Task: estimate the rev-vdW-DF2//r²SCAN+rVV10 result for the ligand transfer F* + GaCl3 → Cl* + GaFCl2, which hands Cl to a top Hf atom (originally bonded to 6 F) on (100) surface of HfF₄ (1.52 nm² supercell) (remark: not checked against measurements).
Answer: E_ads before reaction (negative = bound) -0.98 eV, energy change of reaction, separated reactants to products after desorption 0.59 eV, E(adsorbed products) − E(separated reactants) -0.57 eV and reaction energy of the product desorption step 1.17 eV

Q: What does r²SCAN+rVV10 give for the reaction O-AlMe(OiPr)* + H2O → O-Al(OH)(OiPr)* + CH4 (co-reactant's ligand exchange; following O-H* + AlMe2(OiPr) → O-AlMe(OiPr)* + CH4; the grafted Al is bonded to two O of the surface) on hydroxylated m-ZrO₂(1̄11) slab carrying 4.5 bridging OH groups per square nanometre (cell area 1.33 nm²) (remark: not checked against measurements; includes a rearrangement of the surface)?
A: The adsorption energy E_ads of the reactant (negative = exothermic) is -1.26 eV.

Q: What does RPBE//r²SCAN+rVV10 give for the etch step (*N)SiF3 + HF(g) → *NH + SiF4(g) (HF breaking the last Si-N back bond; once the site has reacted with 2 HF) on (0001) surface of β-Si₃N₄ terminated by F (6.0 nm⁻²) and NH (6.0 nm⁻²) (cell area 1.50 nm²) (remark: not checked against measurements)?
A: The adsorption energy E_ads before reaction (negative = exothermic) is -0.05 eV, the ΣE(isolated products) − ΣE(isolated reactants) is -1.35 eV, the final-state energy relative to the separated reactants (products still adsorbed) is -1.13 eV and the energy required to desorb the volatile reaction product is -0.22 eV.

Task: estimate the HSE06-D3(BJ)//r²SCAN+rVV10 result for the reaction SnH4(g) → SnH3* + H* (dissociative adsorption; SnH3 goes to the Sn atom and H to the Ge atom) at the two atoms of one dimer (bare Ge and bare Sn) on clean Ge(001)-2×1 (2.56 nm² cell) (remark: not checked against measurements).
Answer: E_ads before reaction (negative = bound) -0.68 eV and energy of the product at the best site found, relative to the separated reactants -1.79 eV

Q: What does ωB97M-V//r²SCAN+rVV10 give for the ligand transfer F* + Sn(acac)2 → acac* + SnF(acac), which hands acac to a top Al atom (originally bonded to 6 F) on α-AlF₃(011̄2) at the hexacoordinated surface site (1.92 nm² supercell) (remark: not checked against measurements)?
A: The E_ads before reaction (negative = bound) is -1.62 eV, the E(adsorbed products) − E(separated reactants) is -3.79 eV and the ΔE_rxn (separated reactants → separated products, lowest-energy surface configuration found) is -1.48 eV.

Q: What does HSE06-D3(BJ)//r²SCAN+rVV10 give for the ligand transfer F* + CF3COOH → CF3COO* + HF, which hands CF3COO to a top Si atom (originally bonded to 3 O and 1 F) on (101) surface of α-cristobalite SiO₂ with 4.9 F/nm² (1.63 nm² supercell) (remark: not checked against measurements)?
A: The E_ads before reaction (negative = bound) is -0.43 eV, the energy change of reaction, separated reactants to products after desorption is 0.55 eV, the E(adsorbed products) − E(separated reactants) is 0.70 eV and the reaction energy of the product desorption step is -0.16 eV.

Q: What does HSE06-D3(BJ)//r²SCAN+rVV10 give for the etch step (*Si)2(*SiBr)SiBr + F(g) → (*Si)2SiBrF + *SiBr• (F• breaking the Si-Si dimer bond) on (2×1) Si(100) with Br on every dimer atom, one each (1.18 nm² supercell) (remark: not checked against measurements)?
A: The E_ads before reaction (negative = bound) is -0.57 eV and the lowest reaction energy found among the sites, separated reactants to product is -3.44 eV.

Task: estimate the RPBE//r²SCAN+rVV10 result for the reaction O-H* + Co(iPr-amd)2 → O-Co(iPr-amd)* + HiPr-amd (first ligand exchange; iPr-amd = N,N'-diisopropylacetamidinato) on hydroxylated α-Al2O3(0001), with 15.3 bridging OH per nm² (1.37 nm² cell) (remark: not checked against measurements; a bond of the adsorbed molecule has already changed).
Answer: E_ads before reaction (negative = bound) 1.94 eV

Task: estimate the rev-vdW-DF2//r²SCAN+rVV10 result for the etch step (*Ge)2(*GeI)GeI + H2O(g) → (*Ge)2GeI(OH) + *GeHI (H2O breaking the Ge-Ge dimer bond) on (2×1) Ge(100) with I on every dimer atom, one each (1.28 nm² supercell) (remark: not checked against measurements).
Answer: E_ads before reaction (negative = bound) -0.15 eV and ΔE_rxn (separated reactants → product) 1.13 eV

Task: estimate the ωB97M-V//r²SCAN+rVV10 result for the ligand transfer F* + SiHCl(CH3)2 → Cl* + SiHF(CH3)2, which hands Cl to a top Li atom (originally bonded to 5 F) on (100) surface of LiF (1.18 nm² supercell) (remark: not checked against measurements).
Answer: E_ads before reaction (negative = bound) -0.37 eV, E(adsorbed products) − E(separated reactants) 0.46 eV and ΔE_rxn (separated reactants → separated products, lowest-energy surface configuration found) -0.13 eV

Task: estimate the rev-vdW-DF2//r²SCAN+rVV10 result for the etch step H2O2(g) → H2O (near the surface, with no covalent bond to it) + O (on a further Ge and its neighbour Si), with the surface's Ge-Si parted (the first reaction of H2O2 near the Si-Si back bond of (*GeH)(*Si)2SiH) on Si0.5Ge0.5(100)-(2×1), with one H on each dimer atom (near the site: one Si that starts bonded to Si at 2.35, Ge at 2.38, Ge at 2.40 and Ge at 2.41 Å, 1.22 nm² cell) (remark: not checked against measurements; one random arrangement of the alloy).
Answer: adsorption energy E_ads before reaction (negative = exothermic) -0.29 eV and ΔE (separated reactants → product) -2.36 eV

Task: estimate the RPBE//r²SCAN+rVV10 result for the reaction O-Sn(OMe)3* + H2O → O-Sn(OH)(OMe)2* + MeOH (co-reactant's ligand exchange; following O-H* + Sn(OMe)4 → O-Sn(OMe)3* + MeOH; the grafted Sn is bonded to one O and one OH of the surface) on hydroxylated rutile SnO2(110), with 4.7 terminal OH and 4.7 bridging OH per nm² (1.29 nm² cell) (remark: not checked against measurements; sensitive to the slab's thickness; the starting surface has a lower form).
Answer: adsorption energy E_ads of the reactant (negative = exothermic) -0.29 eV, final-state energy with the by-product desorbed, referenced to the isolated reactants -0.15 eV, ΔE_rxn (separated reactants → separated products, best site found) -0.18 eV, energy change on going from infinitely separated reactants to surface-bound products, before any desorb -0.02 eV and energy cost of releasing the product molecule from the surface into the gas phase -0.13 eV

Task: estimate the r²SCAN+rVV10 result for the reaction H2 → H* + H* (dissociative adsorption) on MgO(100) surface, no adsorbates or surface termination groups (1.41 nm² supercell) (remark: not checked against measurements).
Answer: E_ads before reaction (negative = bound) -0.08 eV

Q: What does HSE06-D3(BJ)//r²SCAN+rVV10 give for the ligand transfer F* + SiI(CH3)3 → I* + SiF(CH3)3, which hands I to a top Zn atom (originally bonded to 4 F and 1 O) on F-terminated wurtzite ZnO(101̄0) with 11.9 F/nm² (1.34 nm² supercell) (remark: not checked against measurements; the surface is metastable, as it has a lower form)?
A: The E_ads before reaction (negative = bound) is -0.73 eV, the energy change of reaction, separated reactants to products after desorption is -1.38 eV, the E(adsorbed products) − E(separated reactants) is -1.93 eV and the reaction energy of the product desorption step is 0.55 eV.

Q: What does RPBE//r²SCAN+rVV10 give for the reaction MoO2Cl2 → MoO2Cl* + Cl* (dissociative adsorption) on bare cubic TaN(100), distorted (1.54 nm² supercell) (remark: not checked against measurements; its electronic state is in doubt; other bonds change too; the ideal slab's distortion is peculiar to this cell)?
A: The E_ads before reaction (negative = bound) is -4.03 eV and the reaction energy ΔE, separated reactants → product is -3.06 eV.

Q: What does RPBE//r²SCAN+rVV10 give for the reaction PH3(g) + CH3* → PH2* + CH4(g) (exchange with a surface group; the molecule's H atom bonds to the surface group's C atom, and the rest of the molecule stays on the surface) at a surface In atom at the trench's edge on otherwise clean InAs(001)-β2(2×4) (a neighbouring As bears H, 2.96 nm² cell) (remark: not checked against measurements)?
A: The E_ads before reaction (negative = bound) is -0.08 eV, the energy change on going from the separated reactants to the separated products is -0.41 eV, the reaction energy ΔE, separated reactants → separated products, at the most favorable site found is -0.82 eV, the reaction energy excluding product desorption (separated reactants to adsorbed products) is -0.28 eV and the E_des (product) is -0.13 eV.